DFT results

pristine TiN(100) after an uptake of 8.4 O atoms nm⁻², recoil ejection of O from the surface, outward normal impulse on an outermost oxygen atom bound to the surface via 2 titanium neighbors, recoil energy 11.04 eV, one trajectory in a 0.71 nm² simulation cell at 0 K / r2SCAN molecular dynamics / instantaneous restoring force experienced by O at time 4.76 fs: 4.37 eV/Å / instantaneous restoring force experienced by O at time 10.06 fs: 5.46 eV/Å / instantaneous restoring force experienced by O at time 15.3 fs: 2.85 eV/Å / instantaneous restoring force experienced by O at time 22.61 fs: 2.29 eV/Å / instantaneous restoring force experienced by O at time 31.05 fs: 1.60 eV/Å / instantaneous restoring force experienced by O at time 40.64 fs: 0.96 eV/Å
clean (110) face of rutile TiO2, recoil ejection of O from the surface, outward normal impulse on an outermost oxygen atom bound to the surface via 2 titanium neighbors, recoil energy 8.89 eV, one trajectory in a 1.15 nm² simulation cell at 0 K / r2SCAN molecular dynamics / instantaneous restoring force experienced by O at time 5.4 fs: 5.98 eV/Å / instantaneous restoring force experienced by O at time 12.06 fs: 4.95 eV/Å / instantaneous restoring force experienced by O at time 21.29 fs: 2.52 eV/Å / instantaneous restoring force experienced by O at time 31.62 fs: 1.46 eV/Å / instantaneous restoring force experienced by O at time 48.28 fs: 0.59 eV/Å
rearranged form of fluorinated β-Ga2O3(010), with terminal F and bridging F, recoil ejection of O from the surface, single trajectory, O bonded to 4 Ga atoms of the slab and 3.01 Å lower than the highest atom, given 11.9 eV of kinetic energy along the outward normal, 1.37 nm² supercell, T = 0 K / r2SCAN molecular dynamics / instantaneous restoring force experienced by O at time 62.15 fs: 0.21 eV/Å / instantaneous restoring force experienced by O at time 74.59 fs: 0.14 eV/Å / instantaneous restoring force experienced by O at time 89.99 fs: 0.12 eV/Å